Calculations on a free-standing 0.94 nm thick (10-10) film of Ru (P63/mmc) (8-atomic-layer slab, Ru termination on both sides, each cut 0.78 Å above the adjacent layer, 300 K, current ∥ [1-210]) with RPBE on rescaled r2SCAN geometries (remark: not checked against measurements; functionals differ widely on its moments) yield a ballistic conductance per unit width at E − EF = -0.2 eV of 15.5 G₀/nm, a ballistic conductance per unit width at E − EF = -0.1 eV of 15.4 G₀/nm, a ballistic conductance per unit width at E − EF = +0.1 eV of 18.6 G₀/nm and a ballistic conductance per unit width at E − EF = +0.2 eV of 19.9 G₀/nm. With DFT-r2SCAN, we obtain for an O atom (bonded to 4 Zn; 2.69 Å from the defect) at interstitial H (charge -1; as H on metal; nearest metals Zn at 1.7 Å, Zn at 1.7 Å, In at 2.8 Å, Ga at 3.0 Å and Zn at 3.4 Å) in amorphous In-Ga-Zn oxide (In:Ga:Zn = 1:1:4) (remark: not checked against measurements; a learned potential made the glass; usually not the lowest form at this charge; without the cell's charged background, about 0.2 eV higher per unit of positive charge; with the core hole its sign may differ) an O 1s XPS binding energy shift (initial-state approximation) referenced to the mean of all O sites in the defect-free film of -0.48 eV and an O 1s BE shift (initial state only, same atom, defective minus pristine) of -0.12 eV.